Computed values

Formula, Case, Method, Remark, Result
pristine Ru(0001), "reaction Ru(EtCp)2 → C14H17Ru* + H* (by C-H scission; Ru(EtCp)2 = bis(ethylcyclopentadienyl)ruthenium) at a full inhibitor layer of 1,2-ethanedithiol (bound by ethanedithiol → C2H5S2* + ½ H2; 3.2 per nm²), 1.57 nm² cell", r2SCAN+rVV10, "not checked against measurements; the inhibitors move aside, over an unknown barrier", "ETS − E(separated reactants) 0.48 eV; activation barrier from the adsorbed state 1.27 eV; ΔE‡ shift of the TS level by the inhibitor (inhibited − uninhibited, best site on each) 2.77 eV"
amorphous HfO2 with 6.7×10¹⁴ OH/cm², "reaction [CH3O3S]* + Hf(NMe2)4 → NMe2* + [CH3O3S]Hf(NMe2)3* (Hf(NMe2)4 = tetrakis(dimethylamido)hafnium) at a full inhibitor layer of methanesulfonic acid (bound by MeSO3H + OH* → CH3SO3* + H2O; 4.2 per nm²), less one molecule per cell,, 1.19 nm² cell", optB88-vdW//r2SCAN+rVV10, "not checked against measurements; from a constrained structure, not a true saddle; one patch of a glass that a learned potential made; the reference layer relaxed to a lower form", ETS − E(separated reactants) -0.36 eV; activation barrier from the adsorbed state 0.74 eV
pristine Cu(111), "reaction [C2H3O2]* + AlMe2(OiPr) → Me* + [C2H3O2]AlMe(OiPr)* (AlMe2(OiPr) = isopropoxodimethylaluminium) at a full inhibitor layer of acetic acid (bound by AcOH → C2H3O2* + ½ H2; 6.7 per nm²), 1.48 nm² cell", rev-vdW-DF2//r2SCAN+rVV10, "not checked against measurements; from a constrained structure, not a true saddle", ETS − E(separated reactants) 0.22 eV; activation barrier from the adsorbed state 0.64 eV
amorphous Si3N4 surface with 4.3 NH2 nm⁻² and 4.3 NH nm⁻², "reaction Mo(CO)6 → MoC6O6(NH2)* (in which the surface's Si-N bond parts, with what it took from the surface in brackets) at a full inhibitor layer of butanoic acid (bound by nPrCOOH + NH2* → C4H7O2* + NH3; 4.3 per nm²), 1.16 nm² cell", optB88-vdW//r2SCAN+rVV10, not checked against measurements; an unconfirmed saddle; its edge-sharing tetrahedra may be unusually reactive; one patch of a glass that a learned potential made; the slab has a lower form, "ETS − E(separated reactants) 1.77 eV; activation barrier from the adsorbed state 2.43 eV; ΔE‡ shift of the TS level by the inhibitor (inhibited − uninhibited, best site on each) 0.86 eV"
pristine W(110), "reaction HfCp(NMe2)3 → Hf(C5H5)(NMe2)2* + NMe2* (HfCp(NMe2)3 = (cyclopentadienyl)tris(dimethylamido)hafnium) at a full inhibitor layer of ethanol (bound by EtOH → C2H5O* + ½ H2; 6.7 per nm²), 1.48 nm² cell", optB88-vdW//r2SCAN+rVV10, "not checked against measurements; from a constrained structure, not a true saddle; the inhibitors move aside, over an unknown barrier", "ETS − E(separated reactants) 4.47 eV; activation barrier from the adsorbed state 5.44 eV; ΔE‡ shift of the TS level by the inhibitor (inhibited − uninhibited, best site on each) 6.71 eV"
amorphous Al2O3 with 7.2×10¹⁴ OH/cm², "reaction O-H* + MoCl5 → O-MoCl4* + HCl at a full inhibitor layer of acetylacetone (enol) (bound by Hacac + OH* → C5H7O2* + H2O; 3.6 per nm²), 1.11 nm² cell", rev-vdW-DF2//r2SCAN+rVV10, "not checked against measurements; a surface atom is drawn up, over an unknown barrier; an unconfirmed saddle; one patch of a glass that a learned potential made; the slab has a lower form", "ETS − E(separated reactants) 1.13 eV; ΔE‡ shift of the TS level by the inhibitor (inhibited − uninhibited, best site on each) 2.14 eV"
amorphous SiO2 with 4.1×10¹⁴ OH/cm², "reaction O-H* + HfCp2Cl2 → O-Hf(C5H5)Cl2* + CpH (HfCp2Cl2 = dichlorobis(cyclopentadienyl)hafnium) at a full inhibitor layer of acetic acid (bound by AcOH + OH* → C2H3O2* + H2O; 3.4 per nm²), 1.45 nm² cell", rev-vdW-DF2//r2SCAN+rVV10, not checked against measurements; a spectator ligand has slipped on or left its metal; one patch of a glass that a learned potential made; the slab has a lower form, "ETS − E(separated reactants) 2.59 eV; activation barrier from the adsorbed state 3.44 eV; ΔE‡ shift of the TS level by the inhibitor (inhibited − uninhibited, best site on each) 2.38 eV; reaction energy to the adsorbed products, relative to the separated reactants 1.39 eV"
Si27C18O45H54 model of porous organosilicate glass (SiCOH) with two methyls for every three silicon atoms, "reaction Si-CH3 + HCl → Si-Cl + CH4 of one molecule with one Si-CH3 bond, at one 1.83 Å bond picked as typical, with the attacked Si bonded to 3 O and 1 C, and the leaving C to 3 H and 1 Si at angles of 110°, 110° and 112° to the bond", r2SCAN on r2SCAN+rVV10 geometries, "barely checked against measurements; the glass is a bond-switching model; probably about 0.2 eV too low, to judge by coupled cluster on molecules", energy of the transition state with respect to the separated reactants (free molecule and glass) 1.83 eV; transition-state energy above the molecule's lowest state beside the bond 2.04 eV
"Cu2O(100) surface bearing 5.6 bridging OH groups per nm², representing the native oxide of copper", "reaction [C4H9S]* + HfCl4 → Cl* + [C4H9S]HfCl3 at a full inhibitor layer of butanethiol (bound by BuSH + OH* → C4H9S* + H2O; 5.6 per nm²), less one molecule per cell,, 1.43 nm² cell", optB88-vdW//r2SCAN+rVV10, "not checked against measurements; from a constrained structure, not a true saddle; the true top may be higher", ETS − E(separated reactants) 1.69 eV; activation barrier from the adsorbed state 2.25 eV
pristine Mo(110), "reaction MoO2Br2 → MoO2Br* + Br* at a full inhibitor layer of bis(dimethylamino)dimethylsilane (bound by SiMe2(NMe2)2 → SiC6H17N2* + ½ H2; 2.0 per nm²), 1.54 nm² cell", rev-vdW-DF2//r2SCAN+rVV10, "not checked against measurements; from a constrained structure, not a true saddle; the inhibitors move aside, over an unknown barrier; the top may be a constrained point on the way into the layer", ETS − E(separated reactants) -0.90 eV
"GaN (11-20) surface, otherwise clean", "reaction H2(g) + CH3* → H* + CH4(g) (exchange with a surface group; the molecule's H atom bonds to the surface group's C atom, and the rest of the molecule stays on the surface) at a surface Ga atom, a neighbouring N bears H, 1.14 nm² cell", r2SCAN+rVV10, not checked against measurements, saddle-point energy relative to the separated reactants 1.04 eV; activation energy of the reverse reaction starting from the adsorbed products 1.14 eV
"Si(100)-2×1:H, with a single H on every dimer atom", "reaction Ru(tmm)(CO)3 → Ru(tmm)(CO)2* + CO (Ru(tmm)(CO)3 = tricarbonyl(trimethylenemethane)ruthenium) at a full inhibitor layer of butylphosphonic acid (bound by BuPO3H2 + H* → PC4H10O3* + H2; 5.1 per nm²), 1.18 nm² cell", rev-vdW-DF2//r2SCAN+rVV10, "not checked against measurements; a surface atom is drawn up, over an unknown barrier; from a constrained structure, not a true saddle; its electronic state is in doubt; other bonds change too", "ETS − E(separated reactants) 4.85 eV; activation barrier from the adsorbed state 5.24 eV; ΔE‡ shift of the TS level by the inhibitor (inhibited − uninhibited, best site on each) 3.55 eV"
bare TiN(100) slab, "reaction Mo(PhEt)2 → Mo(PhEt)* + PhEt* (Mo(PhEt)2 = bis(ethylbenzene)molybdenum) at a full inhibitor layer of pyridine (bound by pyridine → C5H4N* + ½ H2; 4.5 per nm²), less one molecule per cell,, 1.78 nm² cell", r2SCAN+rVV10, "not checked against measurements; a structure isn't fully relaxed; from a constrained structure, not a true saddle", "ETS − E(separated reactants) 4.61 eV; ΔE‡ shift of the TS level by the inhibitor (inhibited − uninhibited, best site on each) 4.64 eV"
organosilicate glass (SiCOH) with one methyl group to each Si (modelled as Si22C22O33H66), "reaction Si-O + NH3 → Si-NH2 + H-O of one molecule with one Si-O bond, at one 1.63 Å bond picked as typical, with the attacked Si bonded to 3 O and 1 C, and the leaving O to 2 Si at an angle of 148° to the bond", r2SCAN on r2SCAN+rVV10 geometries, "barely checked against measurements; the glass is a bond-switching model; probably about 0.2 eV too low, to judge by coupled cluster on molecules", energy of the transition state with respect to the separated reactants (free molecule and glass) 1.79 eV; transition-state energy above the molecule's lowest state beside the bond 1.64 eV
pristine Pt(111), "reaction HfCl4 → HfCl3* + Cl* at a full inhibitor layer of acetic acid (bound by AcOH → C2H3O2* + ½ H2; 7.2 per nm²), less one molecule per cell,, 1.67 nm² cell", r2SCAN+rVV10, "not checked against measurements; an inhibitor lifts off the surface, over an unknown barrier; includes a rearrangement of the surface; the inhibitors move aside, over an unknown barrier", "ETS − E(separated reactants) -1.09 eV; activation barrier from the adsorbed state 0.12 eV; ΔE‡ shift of the TS level by the inhibitor (inhibited − uninhibited, best site on each) 0.60 eV"
amorphous Ta2O5 with 4.7×10¹⁴ OH/cm², "reaction [C4H9S]* + Ru(EtCp)2 → EtCp* + [C4H9S]Ru(EtCp) (Ru(EtCp)2 = bis(ethylcyclopentadienyl)ruthenium) at a full inhibitor layer of butanethiol (bound by BuSH + OH* → C4H9S* + H2O; 3.1 per nm²), 1.27 nm² cell", ωB97M-V//r2SCAN+rVV10, "not checked against measurements; from a constrained structure, not a true saddle; one patch of a glass that a learned potential made; the slab has a lower form", ETS − E(separated reactants) 2.19 eV; activation barrier from the adsorbed state 3.19 eV